Computed values

Within transition-state theory on optB88-vdW//r2SCAN+rVV10, the reaction GeH4 → GeH3* + H* (opening one of the surface's Si-O bonds) on dried amorphous SiO2 surface exposing strained Si sites (free OH density 1.4 nm⁻²) (lateral cell area 1.45 nm², under 10 Pa of gas) (remark: r2SCAN+rVV10 missed its lab check on sticking probabilities; one patch of a glass that a learned potential made; the slab has a lower form) is found to have an Arrhenius parameter Ea for the rate constant from the adsorbed state at 250 °C of 0.58 eV, a log10 of the first-order rate constant for reaction of the adsorbed species, in s⁻¹, at 250 °C of 5.3, a log10 of the rate constant of the reverse reaction in s⁻¹ at 250 °C of 1.2 and a log10 of forward reaction events per site per second at 250 °C, disregarding the reverse reaction of -1.3.